orthorhombic Pt4Y3Ge4 (Immm, #71) was studied in DFT (r2SCAN), where its plasma energy ħω_p equals 2.88 eV, its rms band velocity at the Fermi level equals 4.16 ×10⁵ m/s, its ρ0 × λ equals 26.9 ×10⁻¹⁶ Ω m², its lowest plasma frequency ωp equals 2.25 eV, its largest principal plasma frequency equals 3.49 eV and its best-axis ρλ equals 20.4 ×10⁻¹⁶ Ω m².
Within DFT (r2SCAN), cubic GaRuCoGe (F-43m, #216) is found to have a free-carrier plasma energy without interband screening of 4.79 eV, a lowest bulk plasmon energy of 20.36 eV, a solar absorptance of an opaque sample of 44 %, a T_vis of a 10 nm film of 25 % and an average interband ε₂ between 800 and 2500 nm of 27.